Simulation summary

## C54H58Sn2 in P-1
rVV10 results
remark: doubtful
average electron effective mass: 1.32 m₀

## Al₂GaZr in #123
r2SCAN+rVV10 results
mean density of states in a window of roughly ±0.2 eV centred on E_F: 0.437 states/eV per atom
average electron speed at the Fermi level: 7.197 10⁵ m/s

## C₈H₂₈F₁₀N₄O₂Ti₂ in #14, pressurized to 2.5 GPa
PBEsol+U results
remark: not the ground state
largest local spin magnetic moment μ_spin: 0.866 Bohr magnetons

## USbBi in #129, +3.6% biaxial strain parallel to (001)
HSE results
theoretical E_g: 0.0 eV